Computed values

the reaction NiO(EtCp)* → Ni(EtCp)* + O* on Ni(111) was studied in r2SCAN+rVV10//rev-vdW-DF2 (remark: this method puts whole depositions too far uphill), where its reaction energy with each species adsorbed separately equals 0.05 eV.
Within HSE06 hybrid DFT, Mg on Si's site next to Sn on Si's site in alpha-quartz SiO2 (P3221) (net spin 2 μB at charge +2 and 1 μB at charge +1, in a metastable form at charge +1) (remark: it has rearranged away from the named sites; the same atoms are lower as another defect; such values missed their lab check) is found to have a ħΩ (charge +2, +2/+1 configuration coordinate) of 33 meV, a Franck–Condon relaxation energy in charge state +1 after a vertical transition from charge state +2 of 1.38 eV, a HR factor, q = +1, starting at the q = +2 geometry of 30, a ħΩ (charge +1, +2/+1 configuration coordinate) of 38 meV and a luminescence band width at 0 K for capture of an electron by the defect with charge +2 of 0.60 eV.